DFT results

compound; symmetry; case; theory; result
Al2AsSb; P-4m2; ε_biax = +0.75% in the (001) plane; PET-OMat-S (machine-learned potential); "energy relative to the unstrained cell 0.833 meV/atom; mean in-plane stress, positive in tension 0.656 GPa"
inverse perovskite LiBaF3; -; ε = +3% along [001], all other strain components zero; PET-OMat-S (machine-learned potential); "energy relative to the unstrained cell 4.036 meV/atom; uniaxial stress, positive in tension 3.133 GPa"
kotulskite (PdTe); P63/mmc; +1.5% biaxial strain in the (0001) plane; MACE-MPA-0 (machine-learned potential); "energy relative to the unstrained cell 3.478 meV/atom; mean in-plane stress, positive in tension 1.714 GPa"
B19 WIr; Pmma; +1.5% biaxial strain in the (001) plane, other dimensions held; PET-OMat-S (machine-learned potential); "energy relative to the unstrained cell 15.75 meV/atom; mean in-plane stress, positive in tension 10.79 GPa"
ScInN2; P3m1; ε_biax = +3.6% in the (0001) plane, all other strains zero; MACE-MPA-0 (machine-learned potential); "energy relative to the unstrained cell 31.75 meV/atom; mean in-plane stress, positive in tension 8.556 GPa"
c-BAs; -; ε_biax = +1.2% in the (110) plane; AM05; "energy relative to the unstrained cell 4.214 meV/atom; mean in-plane stress, positive in tension 4.114 GPa"
antifluorite Li2Se; Fm-3m; under uniaxial strain of +1% in the [111] direction; PET-MAD-S 1.6 (machine-learned potential); "energy relative to the unstrained cell 0.429 meV/atom; uniaxial stress, positive in tension 0.717 GPa"
ScAl2N3; P3m1; +3% uniaxial strain along [0001]; GGA-PBE; "energy relative to the unstrained cell 10.71 meV/atom; uniaxial stress, positive in tension 9.563 GPa"